Si, point defect Cu$_{\mathrm{Si}}$, charge +1, spin 1, about C3v symmetry, nucleus: Si with 4 Si at 2.35 to 2.39 Å, 3.87 Å from the atom with the most spin, mean of 3 alike | DD-PBE0 on HSE06 geometries (remark: the ground state is unsure) | net spin on the atom (in its Voronoi cell): 0.018 electrons
4H-SiC, point defect Ta$_{\mathrm{i}}$, 4H polytype, charge 0, spin 1/2, about C3v symmetry, nucleus: Ta with 6 C at 2.19 to 2.36 Å and 6 Si at 2.25 to 2.48 Å, part of the defect and with the most spin | HSE06 | net spin on the atom (in its Voronoi cell): 0.380 electrons | net s spin on the atom (in its PAW sphere): 0.054 electrons | net p spin on the atom (in its PAW sphere): 0.001 electrons | net d spin on the atom (in its PAW sphere): 0.357 electrons